Simulation summary

formula, space group, system, method, remark, result
"amorphous Si₃₆N₂₂C₂₈H₅₄ (SiCN:H, [H] = 39 at.%)", -, "reaction Si-C + NH3 → Si-NH2 + H-C of one molecule with one Si-C bond, at one 1.85 Å bond picked as typical, with the attacked Si bonded to 1 H, 1 N and 2 C, and the leaving C to 1 H and 3 Si at angles of 106°, 110° and 116° to the bond, at the transition state", r²SCAN+rVV10, the glass is a bond-switching model; other bonds change too, Bader charge on the attacked Si atom 2.93 e; q_Bader(leaving C) -1.94 e; Bader charge of the nitrogen from the molecule -1.48 e; net Bader charge on the transferring H 0.30 e
GaInZnO₄, R3m, Si_In, DD-RSH-CAM + a hydrogenic model with r²SCAN's band mass, the host's gap may be too wide; this method missed its lab check, (+/0) charge transition level above the VBM 4.44 eV; donor ionization energy (+/0) 0.03 eV